Computed values

S at the O position (S_{O}) (site 2 of 3) in barium metasilicate (BaSiO3) (space group P212121) (1 out of 24) was studied in r2SCAN+D3(BJ), where its calculated width of the largest electronic gap close to E_F equals 4.999 eV and its calculated electronic gap between occupied and empty levels equals 4.999 eV.
Within r2SCAN+D4, a neutral missing Cd atom (v_{Cd}) (site 2 of 2) in Zn4Cd2S3Se3 (space group Pm) (24-atom simulation cell) is found to have a calculated width of the largest electronic gap close to E_F of 1.860 eV and a calculated electronic gap between occupied and empty levels of 0.000 eV.
Within r2SCAN+D4, CdZnSeTe (space group I212121) is found to have a calculated width of the largest electronic gap close to E_F of 1.298 eV and a calculated electronic gap between occupied and empty levels of 1.298 eV.
In the lab, Mg2SiO4 (forsterite, Pnma) shows a band gap of 8.7 eV (300 K, normal-incidence specular reflectance). Within HSE06, magnesium orthosilicate (Mg2SiO4) (space group Fd-3m) is found to have a calculated width of the largest electronic gap close to E_F of 6.988 eV and a calculated electronic gap between occupied and empty levels of 6.988 eV.
As at the N position (As_{N}) (site 5 of 6) in Al3GaSc2N6 (space group P3m1) (1 out of 24) was studied in DD-r2SCANH, where its calculated width of the largest electronic gap close to E_F equals 1.543 eV and its calculated electronic gap between occupied and empty levels equals 1.543 eV.
Within HSE06+D3(BJ), Ge at the Sb position (Ge_{Sb}) in SbAt3 (space group R-3) (25% Ge doping) is found to have a calculated width of the largest electronic gap close to E_F of 1.723 eV and a calculated electronic gap between occupied and empty levels of 0.000 eV.
Within r2SCAN, AlVLa3S7 (space group P63) (remark: not the ground state) is found to have a calculated width of the largest electronic gap close to E_F of 0.774 eV and a calculated electronic gap between occupied and empty levels of 0.774 eV.
Measurements on undoped Al2O3 (θ, C2/m) find a band gap of 7.4 eV. Fe at the Al position (Fe_{Al}) (4-fold site) in θ-aluminium oxide (space group C2/m) (1 out of 16) was studied in HSE06, where its calculated width of the largest electronic gap close to E_F equals 4.452 eV, its calculated electronic gap between occupied and empty levels equals 4.452 eV, its total spin moment per cell equals 5 μ_B and its max. atomic spin moment m_s equals 3.953 μ_B.